- Mg2CuAu (Fm-3m): r2SCAN meta-GGA states at the Fermi level 0.27 per eV per atom
- CaZrBi (P4/nmm): r2SCAN+rVV10 formation energy -0.73 eV per atom